Calculated properties

cubic Zr3InN4 (Pm-3m) by LDA -> mean atomic volume 11.9 Å³/atom
HfZrCN (R3m), +3% biaxial strain in the (0001) plane by PBEsol -> mean atomic volume 12.5 Å³/atom
rhombohedral ordered In0.5Al0.5Sb (R3m), -3% uniaxial strain along [0001] by PBE -> mean ε_trans 0.693 %
Sr2SCl2 (Ibam) by HSE06@PBE -> computed band gap Eg 4.16 eV
cubic Mo3SiC4 (P-43m) by SevenNet-l3i5 (machine-learned potential) -> C11 244.7 GPa, C12 194.1 GPa, C44 -3.67 GPa
CdHgZn3Te5 (Cc) by Stillinger-Weber (force field) -> bulk modulus B0 48 GPa
orthorhombic ordered In0.5Al0.5N (Pmc21) by PBE -> a-axis length 3.323 Å, b-axis lattice constant 5.812 Å, unit cell dimension c 5.423 Å, mass per unit volume 5.385 g/cc, mean nearest-neighbour (NN) spacing 1.975 Å, minimum pair distance r_min around In sites 2.148 Å
stannous oxide, two-dimensional (2D) nanosheet by PBE -> ionization potential (IP) 5.35 eV